V₃W₂Al in P4/mmm | PBEsol | energy of formation: -0.1 eV/atom
Al₁₁InSb₁₂ in Cm | PET-OMAD-S (machine-learned potential) (remark: doubtful: it relaxed to a cell whose proportions differ from the given one's by over 8%) | energy of formation: 0.0 eV/atom
ScPdP in P6̄2m | r²SCAN | energy of formation: -1.3 eV/atom
Hf₂Zn₂Ga in Cmmm | SCAN+rVV10 (remark: doubtful: it includes the strain energy of another functional's geometry) | energy of formation: -0.4 eV/atom
HfTaCrN₃ in C2/m | r²SCAN (remark: doubtful) | energy of formation: -1.2 eV/atom
ZrTi3Co4Ge4 in Pm | PBEsol | energy of formation: -0.7 eV/atom
MnFe₄Ni₅ in P4/m | MACE-MPA-0 (machine-learned potential) | energy of formation: -0.1 eV/atom
ZrSn₂PtSe₈ in C2, freestanding sheet, 1 layer | BEEF-vdW (remark: doubtful: it includes the strain energy of another functional's geometry) | energy of formation: -0.5 eV/atom